Zr2MnRu (P4/mmm); r2SCAN meta-GGA; number of 4d electrons per zirconium atom in filled states: 3.1; DOS-weighted average of E − E_F over occupied Zr 4d states: -2.40 eV; number of 3d electrons per manganese atom in filled states: 5.7; DOS-weighted average of E − E_F over occupied Mn 3d states: -2.52 eV; number of 4d electrons per ruthenium atom in filled states: 7.4; DOS-weighted average of E − E_F over occupied Ru 4d states: -2.68 eV
CsRb3In2Br6 (C2/m); r2SCAN+rVV10; number of 5p electrons per cesium atom in filled states: 6.0; VBM-referenced center of mass of the occupied Cs 5p partial DOS: -7.32 eV; number of 4p electrons per rubidium atom in filled states: 6.0; VBM-referenced center of mass of the occupied Rb 4p partial DOS: -9.94 eV; number of 5s electrons per indium atom in filled states: 1.9; VBM-referenced center of mass of the occupied In 5s partial DOS: -2.14 eV
pyrochlore Tl2Mn2O7; r2SCAN+U; number of 6s electrons per thallium atom in filled states: 0.8; VBM-referenced center of mass of the occupied Tl 6s partial DOS: -5.85 eV; number of 6p electrons per thallium atom in filled states: 0.7; VBM-referenced center of mass of the occupied Tl 6p partial DOS: -3.63 eV; number of 3d electrons per manganese atom in filled states: 4.7; VBM-referenced center of mass of the occupied Mn 3d partial DOS: -3.87 eV
CoSi3P3 (P2_1); r2SCAN meta-GGA; number of 3d electrons per cobalt atom in filled states: 8.0; VBM-referenced center of mass of the occupied Co 3d partial DOS: -1.61 eV; number of 3p electrons per silicon atom in filled states: 2.6; number of 3p electrons per phosphorus atom in filled states: 3.6; VBM-referenced center of mass of the occupied P 3p partial DOS: -3.77 eV